DFT results

Compound  System  Functional  Remark  Principal HFCC A(⁷³Ge), smallest in magnitude [MHz]  Germanium-73 hyperfine tensor eigenvalue with the middle absolute value [MHz]  Germanium-73 hyperfine interaction along the principal axis of strongest coupling [MHz]
diamond-cubic germanium  Pt(Ge) center, at the measured lattice, charge -1, spin 1/2, about Cs symmetry, nucleus: Ge with 4 Ge at 2.45 to 2.49 Å, 3.85 Å from the atom with the most spin, mean of 2 alike  DFT-HSE06  sensitive to the k-mesh; rough, as it's sensitive to the k-mesh; the isotropic part lacks core polarization  -10.7  -10.9  -13.9